Simulation summary

Compound & Symmetry & Case & Theory & Remark & Formation enthalpy [eV] \\
\hline
In3AsSb2 & #156 & neutral vacancy on the Sb sublattice (site 1 of 4), 36-atom cell, from the pure elements & PBEsol+D3 & doubtful: it includes the strain energy of another functional's geometry & 2.35 \\
V5RuSi2 & #115 & neutral vacancy on the vanadium sublattice (site 2 of 2), 32-atom cell, from the pure elements & DFT (PBEsol) & - & 3.13 \\
HfAu6In & #12 & neutral Au-on-In antisite defect, 32-atom cell, from the pure elements & DFT (PBEsol) & - & 0.59 \\
AlOCl & - & neutral vacancy on the O sublattice in a sheet, 24-atom cell, from the pure elements & DFT (PBEsol) & - & 6.48 \\
NaTlO2 & #194 & neutral vacancy on the Na sublattice, 32-atom cell, from the pure elements & r²SCAN+D3(BJ) & - & 4.47 \\
SnPt3S2Se6 & - & neutral vacancy on the Se sublattice (site 6 of 6) in a sheet, 36-atom cell, from the pure elements & BEEF-vdW & doubtful: it includes the strain energy of another functional's geometry & 1.59 \\
Rb2LiCdF6 & Fm-3m & neutral F interstitial, 40-atom cell, from the pure elements & SevenNet-l3i5 (machine-learned potential) & doubtful & 0.22 \\
Ti4GeSi & P4/mcc & neutral Ti vacancy, 24-atom cell, from the pure elements & DFT (r2SCAN) & - & 3.95 \\
ordered Sn0.5Si2.5Ge2C & #1 & neutral vacancy on the Si sublattice (site 4 of 5), 24-atom cell, from the pure elements & BEEF-vdW & doubtful: it includes the strain energy of another functional's geometry & -0.95 \\
ordered Cd0.75Zn0.25S0.125Se0.875 & #156 & neutral S-on-Se antisite defect (site 1 of 7), 48-atom cell, from the pure elements & SevenNet-l3i5+D3(BJ) (machine-learned potential) & - & -0.16 \\
Ba3InS4Cl & #140 & neutral O interstitial, 36-atom cell, from the pure elements & DFT (r2SCAN) & - & -0.82 \\
Pt4NiCuAl9 & #8 & neutral vacancy on the Al sublattice (site 8 of 9), 45-atom cell, from the pure elements & DFT (r2SCAN) & doubtful & 2.09 \\
LaAgOSe & #129 & neutral interstitial La, 32-atom cell, from the pure elements & DFT (r2SCAN) & - & 3.22 \\
LaYSbO2 & #107 & neutral La-on-Y antisite defect, 25-atom cell, from the pure elements & DFT (r2SCAN) & - & 0.01 \\
ScCo2NiC & #123 & neutral vacancy on the Ni sublattice, 30-atom cell, from the pure elements & SevenNet-l3i5 (machine-learned potential) & - & 0.86 \\
Sn4Ge3Si5 & #25 & neutral vacancy on the Ge sublattice (site 2 of 3), 24-atom cell, from the pure elements & MACE-MPA-0 (machine-learned potential) & - & 0.68 \\
VW4Si10 & Fmmm & neutral W vacancy (site 2 of 2), 45-atom cell, from the pure elements & DFT (PBEsol) & - & 3.56 \\
Ba2Al7Ge & #115 & neutral vacancy on the Ge sublattice, 40-atom cell, from the pure elements & r²SCAN+SOC & - & 1.14 \\
Hf4S3Se3Te2 & P1 & neutral Se-on-S antisite (site 1 of 3), 24-atom cell, from the pure elements & DFT (r2SCAN) & doubtful: it includes the strain energy of another functional's geometry & 0.38 \\
ordered GaP0.25As0.25Sb0.5 & #25 & neutral vacancy on the Sb sublattice, 32-atom cell, from the pure elements & DFT (LDA) & doubtful: it includes the strain energy of another functional's geometry & 2.41 \\
TiRhCo2 & P4/mmm & neutral Ti-on-Rh antisite, 32-atom cell, from the pure elements & DFT (r2SCAN) & doubtful: the cells may be in different spin or electronic states, so their differences needn't come from the stated change & 0.49 \\
Cu3Ge & #194 & neutral N interstitial, 24-atom cell, Cu-rich & MACE-MPA-0 (machine-learned potential) & - & 2.07 \\
Hf3ZrTaS10 & #156 & neutral vacancy on the S sublattice (site 4 of 10), 45-atom cell, from the pure elements & DFT (PBEsol) & doubtful: it includes the strain energy of another functional's geometry & 2.26 \\
Ga2Al4P3Sb3 & #6 & neutral Al-on-Sb antisite defect (next to 4 Al), 48-atom cell, from the pure elements & DFT (PBEsol) & doubtful & 1.90 \\
CuTe2Se2 & #2 & neutral vacancy on the Te sublattice, 30-atom cell, from the pure elements & DFT (PBEsol) & - & 0.64 \\
La3Au3Zn8 & #2 & neutral interstitial Au, 28-atom cell, from the pure elements & DFT (r2SCAN) & - & 0.88 \\
InAl8 & #139 & neutral In-on-Al antisite defect (next to 10 Al and 2 In), 27-atom cell, Al-rich & DFT (LDA) & doubtful: it includes the strain energy of another functional's geometry & -0.14 \\
MnCr2TeO8 & #65 & neutral Te-on-Cr antisite defect, 24-atom cell, from the pure elements & hybrid DFT (HSE06) & not the ground state; doubtful: it includes the strain energy of another functional's geometry & 5.99 \\
TaNbMoAl9 & #42 & neutral H interstitial, 36-atom cell, from the pure elements & r²SCAN+SOC & doubtful: it includes the strain energy of another functional's geometry & 1.16 \\
LaYMn4Si4 & #123 & neutral Mn-on-Si antisite defect (4-fold site), 30-atom cell, from the pure elements & SevenNet-l3i5 (machine-learned potential) & - & 1.86 \\
SrPdPO5 & #15 & neutral vacancy on the O sublattice (site 3 of 3), 32-atom cell, from the pure elements & hybrid DFT (HSE06) & doubtful: it includes the strain energy of another functional's geometry & 3.65 \\
Pt2CuGa & #139 & neutral vacancy on the Ga sublattice, 32-atom cell, from the pure elements & DFT (PBEsol) & - & 2.69 \\